First-principles data

1. bixbyite In2O3 in Ia-3, Ge on In's site next to interstitial F, charge +1, spin 1/2, on the In site with 6 O at a mean 2.18 Å, about C1 symmetry, nucleus: In with 6 O at 2.12 to 2.28 Å, 3.55 Å from the atom with the most spin: r2SCAN on HSE06 geometries (remark: a lower, rearranged state exists) quadrupole coupling eQVzz/h of ¹¹⁵In 138 MHz, net spin on the atom (in its Voronoi cell) -0.002 electrons
2. monoclinic InGaZnO4 in No. 10, V_{In} center, Ga and Zn ordered in rows, charge -2, spin 1/2, on the In site with 6 O at a mean 2.19 Å, about Cs symmetry, nucleus: In with 6 O at 2.13 to 2.23 Å, 5.07 Å from the atom with the most spin, mean of 2 alike: r2SCAN on HSE06 geometries (remark: the sign means little, as η is near 1) quadrupole coupling eQVzz/h of ¹¹⁵In 145 MHz